Calculations on NaAlTe₂ (C2) with DFT (LDA) yield a computed band gap of 2.00 eV.
With rev-vdW-DF2, we obtain for TiTaAl (P6₃/mmc) a density of states within about 0.2 eV of the Fermi level of 0.415 states/eV per atom.
Calculations on V2HfWS8 (Pmm2) with HSE06+D3(BJ) (remark: without LO-TO splitting) yield a highest zone-center phonon of 448 cm-1.
With HISS, we obtain for TiNbZn (Imm2) (fixed TiNbAl cell) a computed band gap of 0.00 eV.
With r2SCAN-L, we obtain for BaPdAgIn (R3m) a computed band gap of 0.00 eV.
With GFN1-xTB (tight binding), we obtain for GeSi₉ (I4̄) a bulk modulus of 82 GPa.
Calculations on TaPd₆Zn (P4/mmm) with DFT-r2SCAN yield a formation energy of -0.49 eV/atom.
With r2SCAN+SOC, we obtain for Cu₂GeSSe₂ (Imm2) a density of states within about 0.2 eV of the Fermi level of 0.159 states/eV per atom.